First-principles data

[r2SCAN meta-GGA] GeSi2 (C2/m): lattice constant a = 12.92 Å, unit-cell edge length b = 3.899 Å, c = 5.511 Å, crystallographic density Dx = 3.406 g/cm^3, nearest-neighbor distance averaged over all atoms = 2.368 Å, angle between the a and c axes of the conventional cell = 115.2 degrees
[r2SCAN+D3(BJ)] S5SeSnZr2 (P3m1, No. 156): lattice constant a = 3.687 Å, c = 17.77 Å, crystallographic density Dx = 4.291 g/cm^3, nearest-neighbor distance averaged over all atoms = 2.580 Å, shortest bond length from Se to its first coordination sphere = 2.683 Å, distance from Se to its farthest first-shell neighbor = 2.683 Å
[r2SCAN meta-GGA] rhombohedral Al4C3, -1% biaxial strain in the (10-10) plane: lattice constant a = 3.339 Å, c = 24.68 Å, crystallographic density Dx = 3.033 g/cm^3, nearest-neighbor distance averaged over all atoms = 1.948 Å, shortest bond length from C to its first coordination sphere = 1.899 Å, distance from C to its farthest first-shell neighbor = 2.178 Å [measured: unstrained Al4C3 (D7_1, R-3m): a = 3.32, c = 24.95 Å; unstrained Al4C3 (hexagonal, R-3m): density = 2.95 g/cm³ (298 K)]
[r2SCAN meta-GGA] Al2TaTi (P2/m, No. 10): lattice constant a = 5.018 Å, unit-cell edge length b = 2.846 Å, c = 5.061 Å, crystallographic density Dx = 6.991 g/cm^3, nearest-neighbor distance averaged over all atoms = 2.829 Å, angle between the a and c axes of the conventional cell = 111.7 degrees
[r2SCAN meta-GGA] Si4TaTiW2 (Pmm2, No. 25): lattice constant a = 3.021 Å, unit-cell edge length b = 7.653 Å, c = 5.212 Å, crystallographic density Dx = 9.768 g/cm^3, nearest-neighbor distance averaged over all atoms = 2.557 Å
[DFT (PBEsol)] LaOPTa (P4/nmm, No. 129): lattice constant a = 3.979 Å, c = 9.180 Å, crystallographic density Dx = 8.383 g/cm^3, nearest-neighbor distance averaged over all atoms = 2.453 Å
[r2SCAN meta-GGA] At3Ca5Sb3Sr (Cm, No. 8), at 6 GPa: lattice constant a = 7.784 Å, unit-cell edge length b = 13.48 Å, c = 7.669 Å, crystallographic density Dx = 5.628 g/cm^3, nearest-neighbor distance averaged over all atoms = 3.062 Å, Sb-site bond length averaged over the 6 nearest neighbours = 3.012 Å
[r2SCAN meta-GGA] GaTl2Zr (I4/mmm, No. 139): lattice constant a = 4.176 Å, c = 10.04 Å, crystallographic density Dx = 10.80 g/cm^3, nearest-neighbor distance averaged over all atoms = 2.953 Å